1. monoclinic HfO₂ (P2₁/c), Al_{Hf}-Al_{Hf}, net spin 1 μB at charge +1 and 0 μB at charge 0: HISS (remark: the same atoms are lower as another defect; such values missed their lab check) emission linewidth at 0 K for electron capture by the +1 charge state 0.59 eV
2. zincblende SiC, Mo_{Si} center, net spin 0 μB at charge +2 and 1 μB at charge +1: HSE (remark: such values missed their lab check) emission linewidth at 0 K for electron capture by the +2 charge state 0.40 eV